Simulation summary

At the r2SCAN+SOC level, Nb2CuGe in P4/mmm shows a near-Fermi-level density of states (DOS, window half-width ≈ 0.2 eV) of 0.390 states/eV per atom.
According to LAK, BaNi3Li2 in P6/mmm has a formation energy of 0.18 eV atom⁻¹.
According to DFT-r2SCAN, ZrAuGa in P6_3mc has a basal-plane resistivity due to electron-phonon scattering at 300 K of 43.48 micro-ohm cm, a 300 K lattice-scattering resistivity along c of 83.75 micro-ohm cm, a λ of 0.265 and an electronic mean free path ℓ at 300 K of 14.41 nm.
At the r2SCAN-L level, La3AlO in Pm-3m shows a volume of 25.5 Å³/atom.
According to DFT-r2SCAN, Mg2Hg5STe6 in R3m has a mass density of 6.548 g cm⁻³, a mean NN distance of 2.751 angstrom, an a of 4.574 angstrom, a lattice parameter c of 77.64 angstrom and an average Hg-site bond length (4 nearest neighbors) of 2.812 angstrom.
According to DFT-HSE06, SrTlO6I in P312 has a computed electronic band gap of 3.24 eV.
At the DFT-HSE06 level, TlBiS2 in R3m shows a mass density of 7.152 g cm⁻³, a mean NN distance of 2.886 angstrom, an a of 4.080 angstrom, a lattice parameter c of 23.07 angstrom and an average first-shell bond length around the S site of 2.918 angstrom.
At the DFT-PBEsol level, Zr2Ta3Al in Cmmm (remark: doubtful: the cell and its end members may not have kept one structure) shows a ΔE_mix vs. Cmmm Ta5Al and Cmmm Zr5Al of 106.5 meV/atom.